DFT results

Task: estimate the PBE result for tetragonal AuInSn2 (P4/mmm) (remark: doubtful: it includes the strain energy of another functional's geometry).
Answer: ΔH_f 0.00 eV atom⁻¹

Task: estimate the PBEsol result for orthorhombic TiVSi4 (F222).
Answer: ΔH_f -0.62 eV atom⁻¹

Task: estimate the r2SCAN result for Be2CdZnTe2Se2 (Cm).
Answer: ΔH_f -0.63 eV atom⁻¹

Q: What does PET-MAD-S 1.6 (machine-learned potential) give for rhombohedral PbZnS2 (R3m)?
A: The ΔH_f is -0.74 eV atom⁻¹.

Q: What does PBE give for Sc3In2N5 (Immm) (remark: doubtful: it includes the strain energy of another functional's geometry)?
A: The ΔH_f is -1.03 eV atom⁻¹.

Task: estimate the PBE result for RuPt2RhNi2 (C2) (remark: doubtful: it includes the strain energy of another functional's geometry).
Answer: ΔH_f 0.05 eV atom⁻¹

Q: What does PBE give for Mg6AlB3S12 (Pm)?
A: The ΔH_f is -1.00 eV atom⁻¹.

Q: What does PET-OMAD-S (machine-learned potential) give for Mg4Cd4S4Te3Se (Imm2)?
A: The ΔH_f is -0.81 eV atom⁻¹.

Task: estimate the SevenNet-l3i5 (machine-learned potential) result for orthorhombic Al2Cl3F3 (Fmmm).
Answer: ΔH_f -2.34 eV atom⁻¹

Q: What does PBEsol give for tetragonal InAl2Sb3 (I-4m2)?
A: The ΔH_f is -0.09 eV atom⁻¹.

Q: What does PET-OMat-S (machine-learned potential) give for Cs2SnGeBr3Cl3 (Pmmm)?
A: The ΔH_f is -1.43 eV atom⁻¹.

Task: estimate the r2SCAN result for tetragonal Hf3CN2 (I4/mmm).
Answer: ΔH_f -1.69 eV atom⁻¹